Computed values

According to PBEsol, an isolated Mg adatom on clean anatase TiO₂(101) (remark: the same calculation in r2SCAN+rVV10 missed its lab check on barriers; the adatom is metastable, as it's lower once it enters or rearranges the surface; it may sink or react before it hops; it lies within the top layers, so is no ordinary adatom) has a minimum activation energy for surface diffusion by hopping of 1.864 eV and an adatom migration barrier for hopping in the second most favorable direction of 2.624 eV.

According to LDA on r2SCAN+rVV10 geometries, a shorted FeCAP made of (001)-oriented Pca21 HfO₂ and Cu(111) electrodes (monodomain ferroelectric 8 cation layers thick, fcc Cu strained to be commensurate with it, sharp interfaces, zero of polarization at cubic fluorite) (remark: the same calculation in r2SCAN+rVV10 missed its lab check; the electrode is strained by up to 5.3%; includes any change in the interface's bonding) has a change in electron barrier height on polarisation reversal (pointing away from the electrode minus towards it) of -0.54 eV.

At the LC-ωPBE-D3(BJ)/SMD//B3LYP-D4 level, Si–O bond cleavage by aqueous H₂PO₄⁻ at Si(OH)₂-O in the Si(OH)₂O(SiH₂O)₂ ring (a cluster model of strained SiO₂) (with 3 extra explicit water molecules and 1 M etchant, via an associative route) (remark: this method missed its lab check; the change with temperature is unreliable) shows a log10 of the Eyring rate constant per bond (s⁻¹) at 80 °C and 1 M etchant of 2.8 and a log10 of the Eyring rate constant per bond (s⁻¹) at 160 °C and 1 M etchant of 2.7.

According to r2SCAN, an H atom (neighbours Ga at 1.57 Å (which has 3 O), Zn at 1.99 Å (3 O); nearest O at 2.54 and 2.56 Å) at an O vacancy holding two H (charge 0; as two H on metals; the missing O was bonded to 1 Ga and 3 Zn; nearest metals Ga at 1.7 Å, Zn at 2.2 Å, Zn at 2.4 Å, Zn at 2.5 Å and Zn at 3.3 Å) in amorphous Ga-Zn oxide (Ga:Zn = 1:2) (remark: such values missed their lab check, which had only other elements; a learned potential made the glass; includes a lasting rearrangement of the glass) has a quadrupolar coupling C_Q(²H) of 0.075 MHz and a η (EFG) of 0.17.

According to rev-vdW-DF2 with HSE06 band edges, cerium incorporated on the aluminum sublattice in CuAu-ordered Ga₀.₅Al₀.₅As (ordered alloy, chemical potentials referenced to the elemental phases) (remark: not checked against measurements) has a formation energy for EF in the middle of the band gap of 1.29 eV and a favored charge state for the Fermi level at the gap center of 0.00 e.

At the rev-vdW-DF2 level, an ordered monolayer of the carboxylic acid C9H18O2 (R-COOH → RCOO* + H*, R = octyl, H* on a surface anion) on bare tetragonal SrTiO3(001), SrO-ended (3.3 molecules per nm², 1 per cell) (remark: this kind of calculation missed its lab check; such changes were mostly too negative) shows a surface-dipole contribution to the work function change on coating (vacuum-level step, no band bending) of 1.48 eV.

At the RPBE on r2SCAN geometries level, Nb at an W site in a-W₃₆Si₁₄N₅₀ (avg. over sites) (remark: not checked against measurements; a learned potential made the glass; sites were chosen for an easy hop of the host's atom) shows an E_bind to an adjacent W vacancy (> 0 for attraction) of 0.12 eV, a ΔE‡ for the hop into a neighboring W vacancy of 1.10 eV and a Q − Q_self for the vacancy hop, with W as the self-diffusing atom (barrier difference less binding) of -0.43 eV.

At the DD-PBE0 on HSE06 geometries level, strontium incorporated on the gallium sublattice in β-Ga₂O₃ [C2/m, #12] (charge +1, spin 1, on the Ga site with 6 O at a mean 2.00 Å, about Cs symmetry, nucleus: Ga with 6 O at 1.93 to 2.07 Å, 2.07 Å from the atom with the most spin, mean of 2 alike) (remark: a lower, rearranged state exists) shows a ⁶⁹Ga quadrupolar coupling constant CQ of 15.3 MHz and a site spin magnetisation (Voronoi-cell integration) of -0.003 electrons.

At the PBEsol on r2SCAN geometries level, In at an Ru site in a-Ru₇₂B₂₈ (avg. over sites) (remark: not checked against measurements; a learned potential made the glass) shows a ΔE_sub, reference: bulk In, bulk Ru of 0.77 eV.

According to ωB97M-V/SMD//B3LYP-D4, the breaking of the silicon–silicon bond in SiH₂F-SiH₃ (a molecular model of silicon) by the F⁻ anion with the NH₄⁺ cation in water (microsolvated by 3 additional H2O, c(preassociated etchant) = 1 mol/L, associative path) (remark: this method missed its lab check) has a Gibbs free energy of the reactant complex relative to the separated reactants at 25 °C of 23.4 kJ/mol, a free-energy difference at 25 °C (first intermediate, an adduct, minus separated reactants) of -2.2 kJ/mol, a Gibbs energy of the second transition state relative to the separated reactants (Si-O forms and Si-Si breaks, 25 °C) of 61.9 kJ/mol, a Gibbs free energy of the second intermediate (bond cleaved, new group on the central atom) relative to the separated reactants at 25 °C of 47.4 kJ/mol, a G(TS3, 2 H transfers) − ΣG(isolated reactants) at 25 °C of 56.8 kJ/mol and a Gibbs free energy of the product complex relative to the separated reactants at 25 °C of -109.2 kJ/mol.

At the r2SCAN+rVV10 level, the band of the antisymmetric Hf-O stretch of O bonded to three Hf and Mo (mixed with the Mo-O stretch of O bonded to three Hf and Mo; the highest in wavenumber of 3 such; one mode per cell) at the reacting site after the step O-MoF5* + H2O → O-MoF4(OH)* + HF (earlier: MoF6 binds at O-H and loses F as HF) on hydroxylated (-111) face of monoclinic-phase HfO₂ with singly coordinated OH at 2.3 nm⁻² and bridging OH at 2.3 nm⁻² (cell covering 1.3 square nanometres) (remark: other bonds also changed, which the equation doesn't show; the product may have lower forms) shows a bond length averaged over the stretching bonds of 2.268 angstrom and an axial component of the bond's Cartesian interatomic force constant of 1.1 eV/Å².

At the PBEsol level, a hafnium adatom on ruthenium (10-10) (remark: the same calculation in r2SCAN+rVV10 missed its lab check on metal adatoms) shows an Eb of the adatom relative to the free atom (negative = bound) of -8.149 eV.